Calculated properties

* Na2Si2O5 (P2_1/c), (10-2) face, outermost layer O, subsurface O and Si, from the bulk band edges: hybrid DFT (HSE06) ionization energy 8.4 eV